Computed values

Task: estimate the HSE result for MgGaO(BO<sub>3</sub>) (Pnma).
Answer: high-frequency dielectric constant 3.07, refractive index (RI) 1.75, Δn 0.040, reflectivity below the band gap 0.075 and electronic polarizability α<sub>e</sub> 6.40 Å³ per formula unit

Task: estimate the r2SCAN+U result for Rb<sub>2</sub>Nb<sub>6</sub>VCl<sub>18</sub> (R-3) (temperature: 600 K).
Answer: κ<sub>ph</sub> ∥ a 0.64 W m⁻¹ K⁻¹, κ<sub>ph</sub> ∥ b 0.64 W m⁻¹ K⁻¹ and lattice thermal conductivity along the c axis 0.72 W m⁻¹ K⁻¹